Crystal; Symmetry; System; Theory; Volume [Å³ per atom]
ordered Cd0.5Mg0.5S; Cmc2_1, #36; -; HSE06; 22
ordered Hg0.375Zn0.625S0.75Te0.25; P3m1, #156; under uniaxial strain of +1% in the [0001] direction; MACE-MPA-0 (machine-learned potential); 25
Pd7Cu; Fm-3m, #225; -; EAM (force field); 14
Ba4Al6O12S; I-43m, #217; -; r²SCAN; 19
MoIr3Al2; P4/mmm; -; PBEsol; 14
Fe5PdNi6; Cmmm; -3% uniaxial strain along [100]; MACE-MPA-0 (machine-learned potential); 12
BaSrCo4O8; P-3; -3% uniaxial strain along [0001]; PBEsol; 14
ordered In0.4Ga0.2Al0.4As; I-4m2, #119; -; mBEEF; 25
MgGeS2; P4/mmm, #123; -; LDA; 18
C6H4BrNO2; P1; at 2 GPa; PET-OMat-S+D3(BJ) (machine-learned potential); 10
Ti3Sn2N5; C2/m, #12; under biaxial strain of -2% in the (010) plane; PBEsol; 11
Au3Li7; C2/m, #12; -; PBEsol; 15
ScPt6Cd; P4/mmm, #123; -; HSE06; 16
Ti3Co7; C2/m, #12; under 5 GPa pressure; SevenNet-0 (machine-learned potential); 12
Zr6ZnSb2; P-62m, #189; under 3 GPa pressure; r²SCAN; 21
ZnAu2Ga; P63/mmc; at 7.5 GPa; PBEsol; 16